Simulation summary

lanthanum arsenide (La2As) (#139); DFT (r2SCAN); density of states within about 0.2 eV of the Fermi energy 1.187 states/eV per atom
C12H10Cl2HgN2O4 (#2), biaxially strained by -1.5% in the (001) plane; vdW-DF3-opt2; theoretical E_gap 2.23 eV
RbAuTeSe2 (C2/c); PBEsol+D3; ΔE_f -0.38 eV/atom
Ti3VRu4 (P4/mmm), on the lattice of Ti3VFe4; DFT (r2SCAN); density of states within about 0.2 eV of the Fermi energy 0.447 states/eV per atom
MnB2GeO6 (#148), NM calculation; DFT (r2SCAN); V/N 8.4 Å3/atom
La2Ni3ZnSb4 (P-4m2); WC; density of states within about 0.2 eV of the Fermi energy 0.404 states/eV per atom
barium lead telluride (BaPb2Te3) (#164); DFT-LDA; theoretical E_gap 1.05 eV
Zr4Pt4SnGeSi2 (#6), +2.4% strain applied along the [001] axis; PBE0-1/3; theoretical E_gap 2.47 eV
titanium copper phosphide (Ti6CuP2) (#189); DFT (PBEsol); lowest q = 0 optical phonon frequency ν_opt (minus sign if imaginary) 156.2 cm^-1
KRuS3 (R-3m); DFT (PBEsol); ΔE_f -0.62 eV/atom
Hf5Cd4Al intermetallic (#123), biaxially strained by +0.5% in the (001) plane; HISS; density of states within about 0.2 eV of the Fermi energy 0.691 states/eV per atom; E_strain 0.306 meV per atom; mean in-plane stress (negative in compression) 0.415 GPa
Hf3Nb4N7 (C2/m); MACE-MPA-0 (machine-learned potential); Hill shear modulus 101.2 GPa; Hill Young's modulus E_H 272.7 GPa; Hill-averaged Poisson ratio 0.347; longitudinal wave velocity of the polycrystalline aggregate 6.433 km s⁻¹; polycrystalline transverse sound velocity 3.114 km s⁻¹; Θ_D (elastic) 462.7 K
TiNb3W3Al intermetallic (#146), +0.75% strain applied along the [11-20] axis; MACE-MPA-0 (machine-learned potential); V/N 16.8 Å3/atom
Sr5Pt2Sn intermetallic (#140); WC (remark: doubtful: it includes the strain energy of another functional's geometry); ΔE_f -0.79 eV/atom
CdBiAsO5 (P-1), +3% biaxial strain in the (001) plane; DFT (PBEsol); theoretical E_gap 2.97 eV
alpha′-Ag3In, +2.4% strain applied along the [110] axis; hybrid DFT (HSE06); density of states within about 0.2 eV of the Fermi energy 0.241 states/eV per atom; Fermi velocity averaged over the Fermi surface 14.50 10⁵ m/s